DFT results

Sc₉ZrIn₂ in P4/mmm by r2SCAN meta-GGA => bulk elastic modulus 64 GPa